## Cu4In3AuSn4 in I-42m
DFT-LDA results
remark: doubtful: it includes the strain energy of another functional's geometry
ΔE_mix vs. P42/mmc CuInSn and P42/mmc CuAuSn: -7.226 meV/atom